Simulation summary

Compound; Symmetry; System; observed; Theory; Remark; Formation energy [eV per atom]
CaLa3Pt2Si2 (calcium lanthanum platinum silicide); No. 6; -; -; PET-OMAD-S (machine-learned potential); -; -0.97
Sn2S3 (tin sulfide); No. 11; -; Sn2S3 (Pnma): formation enthalpy -63 kcal/mol, or -0.546 eV/atom (298 K); r²SCAN+rVV10; -; -0.52
Sc5CoAg4; P4/mmm; -; -; hybrid DFT (HSE06); doubtful: it includes the strain energy of another functional's geometry; -0.33
ZrSn2S4Se2; No. 12; ultrathin sheet, 1L; -; PET-MAD-S 1.6+D3(BJ) (machine-learned potential); -; -0.87
ZrCoHg intermetallic; No. 189; -; -; DFT (r2SCAN); doubtful: the cell isn't fully relaxed; -0.07
ordered K2.5Na0.5P; No. 156; -; -; SevenNet-0 (machine-learned potential); -; -0.24
ordered Cs0.75K0.25Au; No. 229; -; -; DFT-PBEsol; -; -0.15
Zr5Ge3N; No. 193; -; -; MS0; doubtful: it includes the strain energy of another functional's geometry; -1.16
Ti3Fe2Al intermetallic; No. 123; -; -; MS0; doubtful: it includes the strain energy of another functional's geometry; -0.42
MnAu8Cu2; C2/m; -; -; hybrid DFT (HSE06); doubtful: it includes the strain energy of another functional's geometry; -0.12
MgVI4 (magnesium vanadium iodide); No. 10; ultrathin sheet, 1L; -; r²SCAN+D3(BJ); -; -1.21
La3In3Sc2O12; R3; -; -; hybrid DFT (HSE06); -; -2.85
Nb4CrN5 (niobium chromium nitride); No. 87; -; -; DFT (r2SCAN); -; -1.08
Pt6AgAu3Cu4; P1; -; -; DFT-PBEsol; -; -0.02
PbCd3Se2TeS; Fmm2; -; -; PET-OMat-S (machine-learned potential); -; -0.50
TcP3 (technetium phosphide); No. 62; -; -; hybrid DFT (HSE06); doubtful: it includes the strain energy of another functional's geometry; -0.61
MgCu2I4 (magnesium copper iodide); No. 121; -; -; r²SCAN+D3(BJ); doubtful: it includes the strain energy of another functional's geometry; -0.78
SrRhSn; P4/nmm; -; -; PET-OMAD-S (machine-learned potential); -; -0.64
ordered Ba0.5Sr1.5LaO3; No. 5; -; -; DFT (r2SCAN); -; -2.97
Hf5TiN5 (hafnium titanium nitride); No. 12; -; -; DFT (r2SCAN); -; -1.72
WFe5Al4; P4/mmm; -; -; BEEF-vdW; doubtful: it includes the strain energy of another functional's geometry; -0.25
ordered Cd0.2Zn0.8S0.4Se0.6; No. 160; -; -; DFT (r2SCAN); -; -0.86
Y5CuGa4 intermetallic; No. 123; -; -; SG4; doubtful: it includes the strain energy of another functional's geometry; -0.55
Y3RhAl3Sn2 intermetallic; No. 189; -; -; vdW-DF3-opt2; doubtful: it includes the strain energy of another functional's geometry; -0.80
Cs2BiF6; Fm-3m; -; -; r²SCAN+SOC; doubtful: it includes the strain energy of another functional's geometry; -2.54
Nb5In2; C2/m; -; -; hybrid DFT (HSE06); doubtful: it includes the strain energy of another functional's geometry; -0.04
GaAlBAs2P; No. 5; -; -; DFT-PBEsol; doubtful: it relaxed to a cell whose proportions differ from the given one's by over 8%; -0.14
NbTe2; P63/mmc; sheet, 1 layer; -; MACE-MPA-0 (machine-learned potential); doubtful: it includes the strain energy of another functional's geometry; -0.45
chalcopyrite MgSnAs2; -; -; -; hybrid DFT (HSE06); -; -0.41
CaSc4Zn5 intermetallic; No. 123; -; -; hybrid DFT (HSE06); doubtful: it includes the strain energy of another functional's geometry; -0.35
SrLa2Ir6Si6 (strontium lanthanum iridium silicide); No. 69; -; -; BLYP; doubtful: it includes the strain energy of another functional's geometry; -0.88
HfCoSi2 (hafnium cobalt silicide); No. 63; -; -; DFT (LDA); doubtful: it includes the strain energy of another functional's geometry; -0.75